Calculated properties

When the reaction SiF4(g) → SiF3* + F* (dissociative adsorption) at neighbouring atoms of two dimers in one row (bare Si and bare Si) on 2×1-reconstructed Si(001), otherwise H-terminated (2.36 nm² surface cell) is calculated with transition-state theory on HSE06-D3(BJ)//r²SCAN+rVV10 (remark: r2SCAN+rVV10 missed its lab check on barriers), the log10(k/s⁻¹) from the adsorbed state at 800 °C is 9.7.

When an O atom (bonded to 1 In and 3 Zn at 1.97 to 2.24 Å) in amorphous In-Ga-Zn oxide (In:Ga:Zn = 5:1:3) (defect-free, quenched sample 5) is calculated with HSE06 on r²SCAN geometries (remark: such values missed their lab check; a learned potential made the glass), the C_Q(¹⁷O) is 2.92 MHz.

When the aqueous Zn(OH)(H2O)2-SH + HCl reaction (Zn–S cleavage, ZnS cluster model) (3 additional explicit water molecules, 1 M preassociated etchant, incoming ligand binds to the metal first) is calculated with PBE0-D3(BJ)/SMD//B3LYP-D4 (remark: this method missed its lab check; the metal has fewer neighbors than in many solids, so may react far more easily than its film; the metal may hold too few waters; ωB97M-V's barriers on metals are below measured ones), the Gibbs free energy barrier at 25 °C (largest rise from the reactants or any preceding minimum) is 64.7 kJ mol⁻¹ and the lg(k/s⁻¹) per bond from Eyring theory at 25 °C and c(preassociated etchant) = 1 mol/L is 1.5.

We ran RPBE on r²SCAN+rVV10 geometries on one W atom on free-standing pristine hexagonal bilayer SiO2 (remark: not checked against measurements; the top is a crossing of two electronic states; a lower site may be missing; a trap on the path costs more to leave; assumes that the spin changes freely) and found that its barrier to cross the sheet from its landing position is 1.60 eV.

We ran rev-vdW-DF2//r²SCAN+rVV10 on the ligand transfer F* + BBr3 → Br* + BFBr2, which hands Br to a top Hf atom (originally bonded to 6 F) on HfF4(100) (1.52 nm² cell) (remark: not checked against measurements) and found that its energy of the most strongly bound state found relative to the separated reactants is -0.89 eV and its ΔE_rxn from the most strongly bound state found to the separated products is 0.52 eV.

We ran ωB97M-V/SMD//B3LYP-D4 on the solution-phase reaction NH2OH + GeH(OH)(GeH3)2 → GeH(OH)(GeH3)(ONH2) + GeH4 (solvent: water) (undissociated solutes at 1 mol L⁻¹ in pure water, no explicit solvent molecules) (remark: checked against only a few measurements) and found that its Δ_rG(25 °C) is -9.7 kJ mol⁻¹ and its ΔE_rxn (electronic) is -5.0 kJ mol⁻¹.

We ran RPBE//rev-vdW-DF2 on the reaction Rh(EtCp)(chd)* + O* → Rh(cyclo[CH2CHCHCHCHCH])(EtCp)* + OH* on Rh(211) precovered with 7.9 O per nm² (1.78 nm² cell, chd: 1,3-cyclohexadiene) (remark: the layer rearranges into a higher form than its reference, and a lower one may exist; an adsorbate's ring lies on the surface, and has nearly left its metal; the surface itself rearranges; the barrier may be too low, as DFT didn't follow the whole path) and found that its activation energy relative to the separately adsorbed reactants is 0.61 eV.

When Cu on Hf's site in monoclinic HfO2 (space group P21/c) (charge -2, 1 unpaired electron, Cu relaxed off the site, no free-carrier scattering, 1e20 defects/cm³) is calculated with HSE06 (partly with r²SCAN force constants) + T-matrix and Boltzmann transport (remark: the same calculation in r2SCAN missed its lab check on dopants that give free carriers; leaves out scattering by the defect's spin or reorientation; the host's anharmonic force constants fit less well than usual), the mean rate of pure mass-difference scattering of phonons by defects at 1.5 THz is 0.44 ns⁻¹, the mean rate of pure mass-difference scattering of phonons by defects at 2 THz is 1.4 ns⁻¹, the mean rate of pure mass-difference scattering of phonons by defects at 3 THz is 9.0 ns⁻¹, the mean rate of pure mass-difference scattering of phonons by defects at 4 THz is 32 ns⁻¹, the mean rate of pure mass-difference scattering of phonons by defects at 6 THz is 45 ns⁻¹ and the mean rate of pure mass-difference scattering of phonons by defects at 8 THz is 36 ns⁻¹.

We ran PBEsol ΔSCF on r²SCAN+rVV10 geometries on an F atom (bonded to Zn of the surface) of reacted ClF3 (split into ClF2 (on O and Zn) and F (on Zn)) on (0001) face of wurtzite-structure ZnO after hydroxylation, carrying 5.6 OH bridges per nm² (0.92 nm⁻² coverage) (remark: its lab check passed, but had no case like this; the slab has an unscreened polarization field; the slab's own field lowers the top's lines by roughly 0.2 eV against the substrate's; other products may be lower) and found that its F 1s binding energy (referenced to the vacuum level of the adsorbate-free surface, calibrated to one measured line) is 686.77 eV.

We ran DFT-HSE06 on Ru on Ti's site in tetragonal SrTiO3 (space group I4/mcm) (charge +2, spin 1, about C1 symmetry, nucleus: O with 1 Ru at 1.87 Å, 1 Ti at 2.12 Å and 3 Sr at 2.71 to 2.81 Å, 1.87 Å from the atom with the most spin) (remark: some of the distortion may be the host's own; the sign means little, as η is near 1) and found that its ¹⁷O NQCC is 3.10 MHz and its η_Q is 0.98.

When Hf on Ge's site next to N on O's site in α-quartz GeO2 (space group P3121) (charge +1, spin 1, about C1 symmetry, nucleus: O with 1 Ge at 1.74 Å and 1 Hf at 1.92 Å, 2.76 Å from the atom with the most spin) is calculated with DFT-HSE06, the a_iso(¹⁷O) is -6.14 MHz, the anisotropic part b of the ¹⁷O hyperfine interaction (A∥ = a_iso + 2b) is -3.27 MHz, the ¹⁷O NQCC is -4.89 MHz, the η_Q is 0.12, the Voronoi spin population of the atom is 0.037 electrons and the net s-electron spin within the atom's projector augmented-wave sphere is 0.002 electrons.

We ran DFT-PBEsol on the band of the symmetric C-H stretch of CH3 bonded to Si (3 modes per cell) at the reacting site before the step O-SiMe3* + SiH2Cl2 → O-SiH2Cl* + SiMe3Cl (earlier: SiMe3(NMe2) binds at O-H and loses NMe2 as HNMe2) on SiO2(101) (α-cristobalite, 4.9 single silanols/nm²) (cell area 1.6 nm²) (remark: not checked against measurements; rough, from few k-points) and found that its infrared intensity per cell, sum of the two in-plane polarizations is 6.8 km/mol.

When an O atom (bonded to 1 Ga and 3 Zn; 3.44 Å from the defect) at an O vacancy (charge 0; the missing O was bonded to 2 Ga and 1 Zn; nearest metals Ga at 1.4 Å, Zn at 1.9 Å, Ga at 2.0 Å, Ga at 3.3 Å and Ga at 3.4 Å) in non-crystalline Ga-Zn oxide of metal composition Ga:Zn = 1:1 is calculated with DFT-r2SCAN (remark: such values missed their lab check; a learned potential made the glass), the C_Q(¹⁷O) is 2.15 MHz and the asymmetry parameter η of the electric field gradient tensor is 0.23.

When Pt on In's site in bixbyite In2O3 (space group Ia-3) (S6-symmetric In site, charge +2, 1 unpaired electron, no free-carrier scattering, 1e20 defects/cm³) is calculated with HSE06 (partly with r²SCAN force constants) + T-matrix and Boltzmann transport (remark: the same calculation in r2SCAN missed its lab check on dopants that give free carriers; the defect's scattering is probably a little low; leaves out scattering by the defect's spin or reorientation), the lattice contribution to thermal conductivity at 300 K including boundary scattering with L_b = 20 nm is 3.48 W/(m K), the lattice contribution to thermal conductivity at 300 K including boundary scattering with L_b = 100 nm is 5.62 W/(m K) and the lattice contribution to thermal conductivity at 300 K including boundary scattering with L_b = 1000 nm is 9.28 W/(m K).

When the elementary step Al(CH3)2Cl* → Al(CH3)Cl* + CH3* over Al/Cu-terminated CuAl2(101) (θ phase) is calculated with harmonic transition-state theory on r²SCAN+rVV10//rev-vdW-DF2 (remark: the same calculation in rev-vdW-DF2 missed its lab check on barriers), the 200 °C forward rate constant, log10(k/s⁻¹) is 7.6, the 300 °C forward rate constant, log10(k/s⁻¹) is 8.4, the 400 °C forward rate constant, log10(k/s⁻¹) is 9.0, the base-10 logarithm of the per-site reverse rate constant in s⁻¹ at 300 °C and unit coverages is 7.9 and the log10 of the reaction probability per incident gas molecule at 300 °C is 0.0.

When transition state 2 of the aqueous SiF3-NHSiH3 + H3PO4 reaction (Si-N cleavage, silicon nitride cluster model) (2 further explicit waters, etchant at 1 mol/L, associative path; at this point: H transfer) is calculated with B3LYP-D4/C-PCM, the Si–N distance to the leaving group is 1.781 Å and the magnitude of the imaginary vibrational frequency is 697 cm-1.